1. monoclinic ZrO2 [P21/c, monoclinic], defect pair of N on the O site and Ti on the Zr site, charge state 0, total spin 1/2, O site with CN = 3 (avg. O–Zr 2.09 Å), point group ≈ C1: PBEsol on HSE06 geometries (remark: this charge is never the stable one) total spin-up minus spin-down population of the N atoms 0.75 electrons, total spin-up minus spin-down population of the O atoms 0.26 electrons, total spin-up minus spin-down population of the Ti atoms -0.02 electrons, total spin-up minus spin-down population of the Zr atoms 0.00 electrons